Within DFT-r2SCAN, LaRh3Sn2 (P6mm) is found to have a field gradient Vzz (La) of 19.2 ×10²¹ V/m², a field gradient's asymmetry (La) of 0.00, a quadrupole coupling size (La) of 95.5 MHz, a highest NQR line (La) of 20.5 MHz, a field gradient Vzz (Rh) of -4.74 ×10²¹ V/m² and a field gradient's asymmetry (Rh) of 0.75. Within DFT-r2SCAN, VIrPd2 (Ama2) is found to have a field gradient Vzz (V) of 2.00 ×10²¹ V/m², a field gradient's asymmetry (V) of 0.15, a quadrupole coupling size (V) of 2.51 MHz and a highest NQR line (V) of 0.537 MHz. La8GeAs5 (I-4, tetragonal) was studied in r2SCAN+rVV10, where its field gradient Vzz (Ge) equals 2.70 ×10²¹ V/m², its field gradient's asymmetry (Ge) equals 0.00, its quadrupole coupling size (Ge) equals 12.8 MHz and its highest NQR line (Ge) equals 2.14 MHz. TlScTe2 (P63/mmc) was studied in r2SCAN+rVV10, where its field gradient Vzz (Tl) equals -6.65 ×10²¹ V/m², its field gradient's asymmetry (Tl) equals 0.00, its field gradient Vzz (Sc) equals -0.47 ×10²¹ V/m², its field gradient's asymmetry (Sc) equals 0.00, its quadrupole coupling size (Sc) equals 2.49 MHz and its highest NQR line (Sc) equals 0.534 MHz. calcium yttrium sulfide (CaY2S3) (P-3m1, trigonal) was studied in DFT-r2SCAN, where its field gradient Vzz (Ca) equals -0.14 ×10²¹ V/m², its field gradient's asymmetry (Ca) equals 0.00, its quadrupole coupling size (Ca) equals 0.136 MHz, its highest NQR line (Ca) equals 0.029 MHz, its field gradient Vzz (Y) equals 0.11 ×10²¹ V/m² and its field gradient's asymmetry (Y) equals 0.00. scandium tin germanide (Sc4SnGe2) (I-42d, tetragonal) was studied in DFT-r2SCAN, where its field gradient Vzz (Sc) equals -0.91 ×10²¹ V/m², its field gradient's asymmetry (Sc) equals 0.60, its quadrupole coupling size (Sc) equals 4.82 MHz, its highest NQR line (Sc) equals 0.994 MHz, its field gradient Vzz (Sn) equals 5.88 ×10²¹ V/m² and its field gradient's asymmetry (Sn) equals 0.00. Within r2SCAN+U+rVV10, VTl2I4Br2 (C2/m, monoclinic) is found to have a field gradient Vzz (I) of 29.9 ×10²¹ V/m², a field gradient's asymmetry (I) of 0.14, a quadrupole coupling size (I) of 498 MHz, a highest NQR line (I) of 149 MHz, a field gradient Vzz (Br) of 16.5 ×10²¹ V/m² and a field gradient's asymmetry (Br) of 0.03. Within r2SCAN+rVV10, Tl2TeAt4 (I4/mmm, tetragonal) is found to have a field gradient Vzz (Tl) of -0.74 ×10²¹ V/m², a field gradient's asymmetry (Tl) of 0.00, a field gradient Vzz (Te) of -127 ×10²¹ V/m², a field gradient's asymmetry (Te) of 0.00, a field gradient Vzz (At) of 99.2 ×10²¹ V/m² and a field gradient's asymmetry (At) of 0.36. gallium hafnium selenide (GaHf4Se8) (R-3m, rhombohedral) was studied in r2SCAN+rVV10, where its field gradient Vzz (Ga) equals -0.36 ×10²¹ V/m², its field gradient's asymmetry (Ga) equals 0.00, its quadrupole coupling size (Ga) equals 1.47 MHz and its highest NQR line (Ga) equals 0.736 MHz. Within DFT-r2SCAN, lanthanum zinc silicide (La6Zn5Si) (Cmmm, orthorhombic) is found to have a field gradient Vzz (Si) of -0.43 ×10²¹ V/m² and a field gradient's asymmetry (Si) of 0.03. Within DFT-r2SCAN, the Pd-Zn-Al compound PdZnAl4 (I4_1/amd, tetragonal) is found to have a field gradient Vzz (Pd) of -0.59 ×10²¹ V/m², a field gradient's asymmetry (Pd) of 0.00, a quadrupole coupling size (Pd) of 9.36 MHz, a highest NQR line (Pd) of 2.81 MHz, a field gradient Vzz (Zn) of 0.27 ×10²¹ V/m² and a field gradient's asymmetry (Zn) of 0.00. MgSr4Si2N6 (Fddd, orthorhombic) was studied in DFT-r2SCAN, where its field gradient Vzz (Mg) equals 5.19 ×10²¹ V/m², its field gradient's asymmetry (Mg) equals 0.14, its quadrupole coupling size (Mg) equals 25.0 MHz, its highest NQR line (Mg) equals 7.46 MHz, its field gradient Vzz (Si) equals 2.99 ×10²¹ V/m² and its field gradient's asymmetry (Si) equals 0.50.